DFT results

gaseous Ti(NMe2)3(hmds) (hmds: bis(trimethylsilyl)amido) was studied in PBE0-D3(BJ), where its magnitude of the dipole moment equals 1.41 D, its orbital energy of the HOMO equals -5.87 eV, its calculated HOMO-LUMO separation equals 5.14 eV, its zero-point energy (ZPE) equals 1246.1 kJ/mol, its absolute entropy at 298 K (standard state) equals 810 J/(mol K) and its strongest IR band position (harmonic) equals 880 cm-1.
Within scalar-relativistic r2SCAN, the Cr + Ga system (two neutral atoms in free space) (lowest state found, positive when the dipole vector (− to +) points toward Ga) is found to have a μ(R = 2 Å) of -1.55 D, a μ(R = 2.2 Å) of -1.81 D and a μ(R = 2.4 Å) of -1.12 D.